Calculated properties

PBEsol ΔSCF on r2SCAN+rVV10 geometries gives a Si atom (in Cl4H3N2Si2; bonded to N, Cl and Si, and to N of the surface) of the adsorbed product of the step N-Si(SiCl3)Cl2* + N2H4 → N-Si(SiCl3)Cl(NHNH2)* + HCl (earlier: Si2Cl6 binds at N-H and loses Cl as HCl; SiCl3 = trichlorosilyl) on β-Si3N4(0001) with 6.0 NH2 and 6.0 NH per nm² (coverage 0.67 per nm²) (remark: its lab check passed, but had no case like this; the product may have lower forms) a Si 2p3/2 core ionization energy (relative to the vacuum level of the surface with no adsorbate, calibrated using one experimental peak) of 105.88 eV and a Si 2p3/2 BE shift from the substrate signal of 1.33 eV.